First-principles data

| Compound | Symmetry | Case | Method | Remark | Result |
|---|---|---|---|---|---|
| tetragonal Sr2YFe3O8 | #123 | - | r²SCAN | - | K_0 147 GPa |
| Zr10In3Sb3 | Fmm2 | - | r²SCAN | - | K_0 112 GPa |
| xenotime TbPO4 | - | - | HSE06 | 4f levels left out | computed band-gap energy 7.88 eV |
| Zn2SiO4 | Pbca | Bi on Si's site | r²SCAN, against HSE06's band edges | - | donor ionization energy ΔE_D from the conduction band edge 2.65 eV; acceptor ionization energy 2.70 eV; depth of the deepest CTL from the closest band edge 2.00 eV |
| rhombohedral NaBa3BiO6 | #167 | - | derived from HSE06, and from the study of self-trapping (r²SCAN, with the carrier's self-interaction removed) | - | computed band gap E_g less the depth of the STH state 1.84 eV |
| HfAl8C7 | R-3m | (10-14) surface | r²SCAN | on (10−14), next to Al | H2 dissociation barrier relative to the adsorbed molecule at the r2SCAN level 0.37 eV; r2SCAN activation energy for H2 dissociation from the gas phase 0.273 eV; energy of the H2 dissociation transition state with the r2SCAN functional 0.27 eV |
| NaSr2Ge3O8(OH) | P-1 | (100) surface | r²SCAN | - | ionisation energy 7.44 eV |
| hexagonal Hf2Se | #194 | - | r²SCAN+rVV10 | - | shear modulus μ 76 GPa; modulus of elasticity in tension 191 GPa |